Computed values

[HLE17] AsBa₂SbZn (space group P2₁/m): electron effective mass m* = 0.30 m0
[PBEsol] Cl₆In₂NaSc (space group R3) (remark: doubtful): electron effective mass m* = 3.02 m0